Task: estimate the PBEsol on HSE06 geometries result for a substitutional yttrium impurity at the zirconium site next to a substitutional aluminum impurity at the zirconium site in monoclinic zirconia (charge -1, spin 1/2, about C1 symmetry, nucleus: Zr with 7 O at 2.03 to 2.35 Å, 2.17 Å from the atom with the most spin) (remark: this charge is never the stable one; the isotropic part lacks core polarization).
Answer: anisotropic component (A∥ − A_iso)/2 of the ⁹¹Zr hyperfine tensor -0.94 MHz